| crystal | space group | system | method | remark | result |
|---|---|---|---|---|---|
| CaF2 | Fm-3m | cleavage on the (100) plane, fluorite-type structure, a cut that shares one atomic plane's atoms between the two sides, with F outermost on both sides | r²SCAN | not checked against measurements; this cut was chosen for its relaxed work, and a flat one may break fewer bonds | rigid decohesion energy (sum over both surfaces, no relaxation) 2.73 J m⁻²; maximum traction under rigid separation 19.0 GPa; crack opening at the maximum of the traction–separation curve 0.6 angstrom; unrelaxed work of separation per bond broken 0.25 eV |
| CoAl | Pm-3m | cleavage on the (110) plane, cut between atomic planes 1.99 Å apart, with Co and Al outermost on both sides | RPBE on rescaled r2SCAN geometries | not checked against measurements; alternating moments, which are left out, would lower it | rigid decohesion energy (sum over both surfaces, no relaxation) 4.09 J m⁻²; maximum traction under rigid separation (estimated at the r2SCAN peak-traction opening) 30.7 GPa |
| AuSn | P63/mmc | (0001) cleavage, structure type: NiAs, bulk layer spacing at the cut: 1.40 Å, terminations of the two faces: Sn/Au | r²SCAN | not checked against measurements | rigid decohesion energy (sum over both surfaces, no relaxation) 1.993 J m⁻²; maximum traction under rigid separation 11.8 GPa; crack opening at the maximum of the traction–separation curve 0.6 angstrom; unrelaxed work of separation per bond broken 0.51 eV |
| MoP | P-6m2 | (11-20) cleavage, WC prototype, cleavage across a 1.62 Å interplanar gap, each surface terminated by both Mo and P | r2SCAN+rVV10 on r2SCAN geometries | not checked against measurements; r2SCAN probably overstates the clean faces' magnetism | rigid decohesion energy (sum over both surfaces, no relaxation) 6.27 J m⁻²; maximum traction under rigid separation (estimated at the r2SCAN peak-traction opening) 42.2 GPa |